Calculated properties

Formula, Case, Functional, Remark, Initial-state Si 2p XPS shift produced by the defect at a single atomic site 3.2 Å from its center [eV], Initial-state Si 2p XPS shift produced by the defect at a single atomic site 3.5 Å from its center [eV], Initial-state O 1s XPS shift produced by the defect at a single atomic site 3.9 Å from its center [eV], Mean initial-state O 1s core-level shift (CLS) in binding energy due to the defect for 2 atoms at 4.4 Å from its centre [eV], Initial-state Si 2p XPS shift produced by the defect at a single atomic site 4.4 Å from its center [eV], Initial-state Si 2p XPS shift produced by the defect at a single atomic site 4.5 Å from its center [eV]
SiO₂/Si(001) (model 2), "regular Si-Si bond with added Cl (charge -1; 1.1 Å into the Si from the interface; nearest its centre are Si at 0.6 Å, O at 1.0 Å and O at 1.7 Å) in a stack", PBEsol on HSE06 geometries, atoms' shifts narrowly missed their lab check; one small model of the interface; the passivant doesn't stay bonded at the defect, -0.31, -0.29, -0.32, -0.49, -0.28, -0.47